Simulation summary

r2SCAN on r2SCAN+rVV10 geometries gives a surface Cu atom (bonded to H and 8 Cu, and to Si of the adsorbate; 0.1 Å above the adsorbate-free surface's top heavy atom) beside reacted SiH2I2 (split into SiH2 (on Cu) and 2 × I (on Cu)) on clean Cu(100) surface (surface concentration Γ = 0.99 nm⁻²) (remark: other products may be lower) a ground-state QTAIM charge of Cu of 0.06 e and a QTAIM charge of Cu in the presence of the core hole, including the hole's charge of 0.56 e.
r²SCAN predicts that Ga on Ge's site next to a vacancy of O in rutile GeO2 (P42/mnm) (charge -1) (remark: such values missed their lab check) has an O 1s E_B(defective) − E_B(pristine) in the initial-state picture for an atom 3.5 Å from the defect centre of -0.60 eV.
ωB97X-D3(BJ) predicts that the gas-phase protonolysis TS for WCl2F4 + HCl → WCl3F3 + HF (on the singlet potential energy surface) has an absolute frequency of the imaginary mode of 488 cm-1 and a Hirshfeld fragment charge (first reactant) of -0.02 e.
HSE06 gives an O vacancy near the interface of nitrided SiO2 on 4H-SiC(11-20) (d = 0.6 Å from interface 1 into a-SiO2, local coordination 2 × Si) (remark: one site in one model; one charge is only metastable; the defect moves or rebonds away from this site; this method missed its lab check) a defect level (-1/-2) above E_V of a-SiO2 of 5.90 eV and a trap depth below the conduction band of amorphous SiO2, -1/-2 transition of 1.57 eV.
harmonic transition-state theory on r2SCAN+rVV10//rev-vdW-DF2 gives NH3_ads + F_ads → NH2_ads + HF_ads on mixed Al/Cu-terminated η2-CuAl(001) (b < c < a) (remark: the same calculation in rev-vdW-DF2 missed its lab check on barriers) a log10 of the reverse rate constant in s⁻¹ at 300 °C, per site at unit coverages of 9.1.
r2SCAN+rVV10 gives the band of the O-H stretch of OH bonded to Si (2 modes per cell) at the reacting site before the step O-H* + O-Ru(C5H5)* → (O)2Ru* + CpH (earlier: RuCp2 binds at O-H and loses Cp as CpH) on amorphous SiO2 with 4.1 OH per nm² (1.5 nm² cell) (remark: one small patch, and a learned potential made the glass) a mean bond distance of the stretching bonds of 0.960 Å and a bond-parallel Cartesian force constant k_∥ between the two bonded atoms of 50.6 eV/Å².
RPBE on rescaled rev-vdW-DF2 geometries predicts that C in place of one Al atom 2.9 Å below the Al-terminated NiAl(100) surface (remark: the same calculation in rev-vdW-DF2 missed its lab check on pure metals; the clean slab may be magnetic; metastable, as a structure with a displaced host atom lies lower) has a substitution energy of C for Al (C referenced to gas-phase CH4 minus 2 H2, Al to solid Al) of 5.14 eV.
r2SCAN on HSE06 geometries predicts that the Sr(Hf)-V(O) complex in HfO2 (Pca21, No. 29) (charge +1, spin 1/2, on the O site with 3 Hf at a mean 2.10 Å, about C1 symmetry, nucleus: O with 3 Hf at 2.10 to 2.19 Å and 1 O at 2.19 Å, 2.19 Å from the atom with the most spin) (remark: this charge is never the stable one; the electron may be partly the host's own) has a ¹⁷O NQCC of -6.50 MHz and a net spin within the atom's Voronoi cell of 0.439 electrons.